Calculations on Ru2Ge (P63/mmc) with PBEsol+DMFT yield a largest lasting moment of a d shell in the paramagnet of 0.540 μB, a largest instantaneous moment of a d shell of 1.622 μB and a mass enhancement of the quasiparticles of 1.486.